First-principles data

Cu substituting for Si at the coincidence interface of B20 CoSi(001) with Ta-terminated WC-type TaN(0001), solute in place of Si, 3.1 Å away from the interface plane, areal density one solute per 1.54 nm², 8:21 cell matching, rotation angle 0°, TaN in-plane strains of -0.5% and -1.5% by r²SCAN (remark: not checked against measurements; an idealized interface, with no sites tried inside the TaN; r2SCAN probably overstates its magnetism; the host has moments that may be an artifact; the interface was relaxed in a higher electronic state) => segregation energy E_seg (zero: solute substituting in bulk CoSi, negative: bound) -0.57 eV